Computed values

NbOCl2 (C2/c) was studied in r²SCAN, where its magnetization M equals 0.00 Bohr magnetons per atom.
tetragonal MnNiF₄ (I4₁md) was studied in r²SCAN, where its formation energy equals -2.57 eV/atom.